Relaxed structures from a DFT study of Re on Ga's site in Ga2O3 (C2/m); on the Ga site with 4 O at 1.84 to 1.87 Å

They can include metastable forms, forms that only their symmetry keeps from distorting, and reference structures, such as a clean host or a free molecule. Many lattices were held, and may come from another functional. Learned potentials proposed many of the starting structures, and made any amorphous part.

A supercell with the defect (67 Ga, 102 O and 1 Re atoms, charge +4), relaxed in r2SCAN:
170
Lattice="-3.3507 -4.5598 -11.2842 -1.3888 -12.1593 5.641 -10.8679 6.0797 -5.6454" pbc="T T T"
Ga -13.497 1.534 -15.279
O -13.045 -4.558 -13.464
O -13.025 -1.49 -13.52
O -12.978 1.566 -13.507
Ga -10.143 -3.058 -12.995
Ga -10.154 -0.056 -12.972
O -9.155 -1.553 -12.669
O -9.18 -4.582 -12.648
Ga -13.394 -2.996 -12.384
Ga -13.356 0.024 -12.362
Ga -13.423 -6.069 -12.308
O -11.497 -3.01 -11.703
O -11.487 0.008 -11.657
O -11.481 -6.088 -11.565
O -5.387 -4.557 -11.632
O -13.526 -1.531 -10.963
O -13.534 -7.57 -10.884
O -7.449 -6.08 -10.944
O -13.522 -4.612 -10.867
O -7.443 -3.053 -10.941
Ga -11.639 -7.74 -10.421
Ga -11.638 -4.434 -10.405
Ga -11.675 -10.704 -10.288
Ga -11.656 -1.48 -10.276
Ga -5.549 -6.068 -10.234
Ga -5.563 -3.041 -10.231
Ga -11.668 1.493 -10.232
O -9.81 -7.635 -9.924
O -3.645 -6.055 -9.907
O -9.807 -4.528 -9.914
O -9.772 -1.514 -9.908
O -9.772 1.521 -9.918
Ga -8.834 -6.083 -9.753
Ga -8.771 -9.148 -9.636
Ga -8.76 -3.021 -9.63
Ga -8.768 0.005 -9.618
O -12.057 -9.136 -9.153
O -12.036 -12.184 -9.101
O -5.957 -4.564 -9.064
O -12.064 -3.036 -9.134
O -5.953 -1.529 -9.084
O -12.058 -0.005 -9.08
O -5.959 -7.558 -9.05
O -12.109 2.971 -9.026
O -11.776 -6.08 -8.785
O -8.294 -9.132 -7.859
O -8.822 -6.08 -7.871
O -8.313 -12.163 -7.849
O -8.297 -3.028 -7.845
O -8.308 -0.004 -7.84
Ga -11.75 -9.303 -7.378
Ga -11.775 -2.86 -7.357
Ga -5.445 -10.611 -7.288
Ga -5.372 -7.568 -7.317
Ga -5.385 -4.552 -7.324
Ga -5.513 -1.537 -7.315
Ga -11.581 0.046 -7.302
Ga -11.576 3.041 -7.26
Ga -5.442 -13.639 -7.249
Re -11.081 -6.079 -7.182
O -10.578 4.569 -7.056
O -4.447 -12.127 -6.972
O -10.587 -10.664 -7.042
O -4.434 -9.101 -6.98
O -10.578 -7.811 -7.05
O -4.39 -6.053 -7.01
O -10.584 -4.346 -7.042
O -4.442 -3.012 -7.008
O -10.61 -1.498 -7.021
O -10.567 1.536 -7.005
Ga -8.647 -13.688 -6.696
Ga -8.668 -10.665 -6.691
Ga -8.55 -7.684 -6.67
Ga -8.558 -4.476 -6.652
Ga -2.541 -3.025 -6.685
Ga -8.699 -1.498 -6.679
Ga -8.669 1.524 -6.696
O -12.502 -6.078 -6.171
O -6.784 -13.672 -5.973
O -6.778 -10.608 -5.984
O -12.919 -9.093 -5.977
O -6.765 -7.482 -6.025
O -6.767 -4.667 -6.024
O -6.804 -1.557 -5.977
O -6.8 1.513 -5.995
O -9.357 -6.077 -5.589
O -8.836 -12.146 -5.295
O -8.813 -9.088 -5.293
O -2.667 -4.534 -5.309
O -8.826 -3.07 -5.271
O -2.648 -1.442 -5.279
O -8.851 -0.015 -5.283
O -8.835 3.049 -5.313
Ga -6.956 -12.166 -4.586
Ga -6.921 -9.148 -4.569
Ga -6.71 -6.093 -4.574
Ga -6.925 -3.023 -4.57
Ga -6.966 -0.01 -4.6
Ga -6.947 3.017 -4.616
Ga -13.123 -7.705 -4.458
O -5.035 -15.192 -4.252
O -5.009 -9.111 -4.25
O -11.223 -7.645 -4.29
O -11.218 -4.502 -4.267
O -5.009 -3.058 -4.28
O -5.049 -0.013 -4.281
O -5.046 -12.16 -4.236
O -4.884 -6.093 -4.248
O -11.176 -1.503 -4.25
O -11.175 1.543 -4.24
Ga -4.042 -13.676 -3.959
Ga -4.037 -10.648 -3.959
Ga -10.157 -9.128 -3.985
Ga -3.927 -7.639 -3.96
Ga -3.943 -4.538 -3.959
Ga -10.167 -3.008 -3.959
Ga -4.044 -1.516 -3.977
Ga -10.177 0.02 -3.965
Ga -10.16 3.061 -4.006
Ga -10.309 -6.078 -3.948
O -7.283 -7.567 -3.491
O -7.281 -4.612 -3.503
O -7.315 1.507 -3.456
O -7.33 -10.639 -3.441
O -7.321 -1.532 -3.424
O -3.536 -13.635 -2.178
O -3.543 -10.677 -2.172
O -9.674 -9.119 -2.223
O -3.468 -7.643 -2.181
O -9.706 -6.092 -2.244
O -3.535 -4.564 -2.181
O -9.692 -3.03 -2.181
O -3.542 -1.525 -2.212
O -3.536 1.506 -2.221
Ga -6.887 -10.628 -1.669
Ga -6.827 -7.609 -1.69
Ga -6.789 -4.594 -1.72
Ga -6.823 -1.535 -1.665
O -5.922 -12.166 -1.376
O -5.833 -9.136 -1.405
O -5.799 -6.108 -1.422
O -11.97 -4.54 -1.39
O -5.835 -3.059 -1.386
Ga -4.082 -12.158 -1.072
Ga -10.058 -7.616 -1.064
Ga -10.07 -4.584 -1.086
Ga -3.912 -3.048 -1.05
Ga -3.913 0.001 -1.06
Ga -3.949 -9.128 -1.021
Ga -3.903 -6.092 -1.041
O -8.161 -7.609 -0.39
O -8.157 -4.609 -0.441
O -2.066 -9.137 -0.305
O -2.034 -6.069 -0.335
O -2.04 -3.024 -0.319
O -10.217 -6.078 0.317
O -4.043 -10.714 0.363
O -4.096 -7.607 0.356
O -4.093 -4.553 0.354
Ga -2.218 -7.535 1.083
Ga -2.215 -4.528 1.068
Ga -2.254 -10.509 1.194
O -6.415 -9.141 1.339
O -6.429 -6.093 1.351
Ga -5.44 -10.659 1.66
Ga -5.436 -7.614 1.663
O -2.49 -12.148 2.165
O -2.577 -6.035 2.23
O -2.622 -9.029 2.274
Ga -2.099 -12.147 3.992
